DFT results

formula  symmetry  theory  remark  TO phonon at Γ [cm⁻¹]  expt.
AlSb  F-43m  PBE+D3  -  316  zone-centre TO phonon 39.5 meV (single crystal, 300 K, p-type, infrared reflectivity)
K<sub>3</sub>GdF<sub>6</sub>  P2<sub>1</sub>/c, no. 14  PBE+D3  the highest polar mode's  365  -
gadolinium orthoferrite  Pnma, no. 62  PBE+D3  the highest polar mode's  510  -
cubic ZrO2  Fm-3m  optB86b-vdW  -  245  zone-centre TO phonon 354 cm⁻¹ (fluorite)
chalcostibite copper antimony disulfide  Pnma, no. 62  r2SCAN+D3  the highest polar mode's  350  -
α-potassium bifluoride  -  r2SCAN+D4  the highest polar mode's  1370  -
beta-manganese sulfide  F-43m, no. 216  SCAN  -  289  -
spinel zinc thiochromite  Fd-3m, no. 227  PBE  the highest polar mode's  360  -
powellite (calcium molybdate)  -  PBEsol  the highest polar mode's  788  -
Li<sub>3</sub>NiCoMnO<sub>6</sub>  C2, no. 5  BLYP  the highest polar mode's  558  -
zinc-blende AlP  F-43m  PBE+D3  -  442  zone-centre TO phonon 54.6 meV (300 K)
coloradoite (mercury telluride)  -  rev-vdW-DF2  -  102  zone-centre TO phonon 119 cm⁻¹ (zincblende, 77 K)
Ag2WO4  Pnn2  HSEsol  the highest polar mode's  938  -
chalcopyrite silver gallium sulfide  -  PBE+D3  the highest polar mode's  356  -
KPb2Cl5  P21/c  PBE  it relaxed far from the starting structure; the highest polar mode's  205  -
calcium fluoride  Fm-3m, no. 225  rVV10  -  257  zone-centre TO phonon 257 cm⁻¹ (fluorite, F1u mode, infrared)
europium(II) fluoride  Fm-3m, no. 225  r2SCAN+D4  -  189  zone-centre TO phonon 194 cm⁻¹ (fluorite, 298 K)
B1 strontium oxide  -  revTPSS  -  206  zone-centre TO phonon 227 cm⁻¹
ε-iron monosilicide  P2<sub>1</sub>3, no. 198  r2SCAN+D3  the highest polar mode's  496  -
rubidium chlorate  R3m, no. 160  HSE06  the highest polar mode's  1002  -
gamma-CuBr  F-43m  rVV10  -  122  zone-centre TO phonon 133 cm⁻¹ (zincblende, single crystal, Raman scattering)
rock-salt niobium carbide  -  LDA  -  551  zone-centre TO phonon 17 THz (zone-centre optical mode, TO and LO not distinguished)
B1 ytterbium telluride  -  revPBE+D3  -  131  zone-centre TO phonon 98 cm⁻¹ (IR)
ilmenite-type manganese titanate  -  r2SCAN+U  the highest polar mode's  676  -
ilmenite-type nickel titanate  -  BLYP  the highest polar mode's  624  -
aluminum nitride  F-43m, no. 216  revTPSS  -  645  zone-centre TO phonon 655 cm⁻¹ (zincblende)
beta-silicon carbide  -  vdW-DF2  -  749  zone-centre TO phonon 796.2 cm⁻¹ (cubic, 298 K, Raman scattering)
LiNiPO4  Pnma  PBEsol  the highest polar mode's  1085  -
1T-zirconium diselenide  -  PBE0  the highest polar mode's  260  -
scheelite-type barium tungstate  I4<sub>1</sub>/a, no. 88  r2SCAN+rVV10  the highest polar mode's  814  -
Li2GeO3  Cmc21  HSE06+D3  the highest polar mode's  836  -
zinc-blende ZnS  F-43m, no. 216  PET-MAD, harmonic, on a structure that the potential relaxed and DFT didn't  -  277  zone-centre TO phonon 271 cm⁻¹ (cubic, 298 K, Raman scattering)